Calculated properties

## the transition state of the gas-phase ligand exchange SiH2(CH2CH3)(N(CH3)2) + Zn(C2H5)2 → SiH(CH2CH3)2(N(CH3)2) + ZnH(C2H5), singlet path
ωB97X-D3(BJ) results
interatomic distance R(Zn-H) of the incipient bond: 2.07 Å
Mayer bond index for the forming Zn-H bond: 0.23